DFT results

r2SCAN+D3(BJ) run on Ga3InSe4 in #11, two-dimensional (2D) nanosheet, thickness 1 layer (remark: doubtful) finished: electron affinity = 3.8 eV
revPBE+D3(BJ) run on Janus SnSSe in P3m1, sheet, 3 layers (remark: doubtful) finished: electron affinity = 4.9 eV